Calculated properties

We ran HSE06 on monoclinic AgTaO₂F₂ (space group P2₁/m, #11) and found that its high-frequency dielectric constant ε_∞ is 3.28, its optical index n is 1.81, its Δn is 0.217, its R (below E_g) is 0.083 and its electronic contribution to the polarizability is 8.91 Å³ per formula unit. We ran r2SCAN on orthorhombic Mg₅Ga₂ (space group Ibam, #72) and found that its root-mean-square Fermi velocity is 0.78 ×10⁶ m/s, its Allen–Dynes logarithmically averaged phonon energy is 15 meV, its root-mean-square phonon energy ħω_2 weighted by electron–phonon coupling is 19 meV, its Eliashberg function moment 2∫ω α²F(ω) dω is 150 meV², its phonon energy at 50% of the integrated e-ph coupling strength λ is 15 meV and its phonon cutoff energy is 39 meV. When conduction electrons in tetragonal BiCuOSe (space group P4/nmm, #129) is calculated with r2SCAN with spin–orbit coupling (remark: The undoped crystal's own electrons and holes change the coefficient by 10 μV/K or more up to 10¹⁸ per cm³ at 300 K, up to 10¹⁹ at 600 K and up to 10²⁰ at 900 K, and the second set's often at heavier doping and lower temperature too. Those values hang on the gap, and on giving electrons and holes the same relaxation time. r2SCAN usually makes a gap too narrow. HSE06 gives these bands a gap of 0.72 eV), the Seebeck coefficient at 900 K and a carrier concentration of 1e+18 cm⁻³ is -117 uV/K, the Seebeck coefficient at 900 K and a carrier concentration of 1e+19 cm⁻³ is -133 uV/K and the Seebeck coefficient at 900 K and a carrier concentration of 1e+20 cm⁻³ is -166 uV/K. When hexagonal K₃ScSi₂O₇ (space group P6₃/mmc, #194) is calculated with r2SCAN (remark: without LO-TO splitting), the highest optical phonon frequency at Γ is 1090 cm^-1. We ran r2SCAN with spin–orbit coupling on hole-type charge carriers in tetragonal NdCuOTe (space group P4/nmm, #129) and found that its Seebeck coefficient at 600 K and a carrier concentration of 1e+18 cm⁻³ is 570 uV/K, its Seebeck coefficient at 600 K and a carrier concentration of 1e+19 cm⁻³ is 374 uV/K, its Seebeck coefficient at 600 K and a carrier concentration of 1e+20 cm⁻³ is 198 uV/K and its Seebeck coefficient at 600 K and a carrier concentration of 1e+21 cm⁻³ is 82 uV/K. We ran r2SCAN on tetragonal GaRuSbO₆ (space group P4₂nm, #102) (at 600 K) and found that its median free path ℓ of the phonons that carry heat is 34 nm, its median group velocity of heat-carrying phonons is 3.9 km/s and its median lifetime of the phonons responsible for heat conduction is 7.2 ps. When orthorhombic MgCd₂ZnO₄ (space group Imma, #74) is calculated with r2SCAN, the high-frequency dielectric constant ε_∞ is 4.79, the ionic dielectric constant is 13.2, the optical index n is 2.19, the Δn is 0.001, the R (below E_g) is 0.139 and the electronic contribution to the polarizability is 12.0 Å³ per formula unit. We ran r2SCAN on defect stannite ZnGa₂Se₄ (space group I4̄2m, #121) (at 600 K) and found that its cubic anharmonic force as a percentage of the harmonic force at classical thermal displacements is 25, its four-phonon percentage of the total scattering rate of heat-carrying phonons is 14 and its tunnelling contribution as a percentage of thermal conductivity is 3. When tetragonal HfZr₂Ni₄Sb₄ (space group I4̄2m, #121) is calculated with r2SCAN, the avg. on-site spring constant k of Hf is 194 N/m, the avg. on-site spring constant k of Zr is 202 N/m, the avg. on-site spring constant k of Ni is 143 N/m and the avg. on-site spring constant k of Sb is 169 N/m. When conduction electrons in hexagonal NaSnP (space group P6₃mc, #186) is calculated with r2SCAN with spin–orbit coupling (remark: The undoped crystal's own electrons and holes change the coefficient by 10 μV/K or more up to 10¹⁸ per cm³ at 900 K, and the second set's often at heavier doping and lower temperature too. Those values hang on the gap, and on giving electrons and holes the same relaxation time. r2SCAN usually makes a gap too narrow. HSE06 gives these bands a gap of 1.04 eV), the Seebeck coefficient at 300 K and a carrier concentration of 1e+18 cm⁻³ is -481 uV/K, the Seebeck coefficient at 300 K and a carrier concentration of 1e+19 cm⁻³ is -289 uV/K, the Seebeck coefficient at 300 K and a carrier concentration of 1e+20 cm⁻³ is -128 uV/K and the Seebeck coefficient at 300 K and a carrier concentration of 1e+21 cm⁻³ is -34 uV/K. When monoclinic Ga₃AsS₃ (space group Cm, #8) is calculated with HSE06 with spin–orbit coupling, the ratio of electrical conductivity to relaxation time at 900 K without doping is 0.00011 ×10¹⁸ per Ω m s. We ran r2SCAN on MgCdZn2S4 (space group I-42m) and found that its ΔE_hull is 25 meV atom⁻¹, its cohesive energy per atom is 3.28 eV/atom and its calculated density is 3.79 g cm⁻³.